r2SCAN shifted to the HSE06 gap run on BaMg2O3 [Immm, no. 71] finished: index of refraction along a at a wavelength of 589 nm = 1.87, nb(589 nm) = 1.83, RI at 589 nm (along c) = 1.87
r2SCAN+U run on NiV2O6 [Amm2] finished: largest magnetic moment from the spin density integrated over an atomic sphere = 1.67 μ_B